Simulation summary

crystal & symmetry & functional & result \\
\hline
Fe3Co2Pt & P4/mmm, #123 & PBE & volume 12.3 Å³ per atom \\
In6As2PSb3 & P31m, #157 & PBE & computed band gap 0.00 eV \\